formula, symmetry, case, functional, computed energy gap [eV]
CaFe2SiP, I4mm, "(100) surface, 3.9 Å film", DFT-r2SCAN, 0.0
Bi2GaZr3Ta3, #189, -, DFT-HSE06, 0.0
Nb2V2C3, C2/m, "(001) surface, 14.9 Å film", r2SCAN+SOC, 0.0
In5Ag4, -, "slab cut parallel to the (100) plane, thickness ~10 Å, Au replacing the outermost In atoms", rev-vdW-DF2, 0.0